First-principles data

Q: What does r2SCAN on HSE06 geometries give for B substituting for Ge (BGe) in α-quartz GeO$_{2}$ (space group P3$_{1}$21) (charge 0, spin 1/2, about C1 symmetry, nucleus: Ge with 4 O at 1.74 Å, 4.43 Å from the atom with the most spin)?
A: The ⁷³Ge quadrupolar coupling constant is 8.25 MHz and the spin density integrated over the atom's Voronoi cell is 0.000 electrons.